Simulation summary

Pa-3 ZnSe2(100) on P4/nmm LaOF(001)
functional: r2SCAN+rVV10
W_sep: 0.80 J/m2
d_min (film–substrate): 2.07 Å
interfacial dipole energy: 0.00 eV

interface between crystalline Ta3NbN4 and HfO2, interfacial oxygen 4.5 nm⁻²
functional: r2SCAN
remark: a learned potential made the glass; this method failed its lab check
eWF: 5.071 eV

trigonal GeO2(10-10)/Ta(110) stack
functional: r2SCAN+rVV10
remark: this method missed its lab check
bulk static dielectric constant of the film material along the film normal: 6.02
bulk high-frequency dielectric constant of the film material along the film normal: 2.99

InAs0.625Sb0.375/In0.1875Al0.3125Ga0.5Sb on InAs0.625Sb0.375(001)
functional: HSE06 + SOC
remark: a layer has next to no gap
barrier height for electrons going from InAs0.625Sb0.375 to In0.1875Al0.3125Ga0.5Sb: 0.915 eV
barrier height for holes going from InAs0.625Sb0.375 to In0.1875Al0.3125Ga0.5Sb: -0.161 eV
calculated band gap Eg of InAs0.625Sb0.375: 0.005 eV
calculated band gap Eg of In0.1875Al0.3125Ga0.5Sb: 0.758 eV

InGaP2(001) contacted by Fe3Si
functional: r2SCAN with HSE06 band edges
remark: this method failed a lab check: a barrier's change between two contacts on one III–V crystal; this method failed a lab check: a barrier's change between two nitrides or other such compounds on Si or Ge
electron Schottky barrier: 0.61 eV
hole Schottky barrier: 1.12 eV

interface between crystalline Mo3Tl and ZrO2, interfacial oxygen 2 nm⁻²
functional: r2SCAN with HSE06 band edges
remark: a learned potential made the glass; doubtful
hole Schottky barrier: 3.681 eV

TlI(001)/AlP(110)
functional: r2SCAN+rVV10 with HSE06 band edges
barrier height for holes going from TlI to AlP: -0.28 eV

Pbcm CaNb2O4(010) on Pnnm FeAs2(010)
functional: r2SCAN+rVV10
W_sep: 1.17 J/m2
d_min (film–substrate): 3.08 Å
interfacial dipole energy: -2.65 eV